Simulation summary

Q: What does DFT-r2SCAN give for Ti2Ni4GaAl in P-3m1?
A: The C_abs/V of a small sphere in water (400–700 nm) is 10 μm²/μm³ and the C_abs/V of a small sphere in water (700–1350 nm) is 5.0 μm²/μm³.

Q: What does r²SCAN shifted to the HSE06 gap give for orthorhombic BaGeN2 in Cmce?
A: The long-wavelength refractive index is 2.25, the electronic contribution to the dielectric constant is 5.07, the refractive index at a wavelength of 589 nm is 2.33, the long-wavelength Δn is 0.019, the birefringence at a wavelength of 589 nm is 0.022 and the Abbe number is 21.